Computed values

1. alpha-Al2O3 (space group R-3c), In on Al's site, charge +1, spin 1/2, about C1 symmetry, nucleus: Al with 6 O at 1.85 to 1.97 Å, 3.23 Å from the atom with the most spin: r2SCAN on HSE06 geometries ²⁷Al C_Q -2.10 MHz, net spin within the atom's Voronoi cell -0.003 electrons
2. wurtzite AlN (space group P63mc), C on Al's site, charge 0, spin 1/2, about Cs symmetry, nucleus: Al with 4 N at 1.87 to 2.03 Å, 3.15 Å from the atom with the most spin: DD-PBE0 on HSE06 geometries ²⁷Al C_Q -7.97 MHz, net spin within the atom's Voronoi cell 0.029 electrons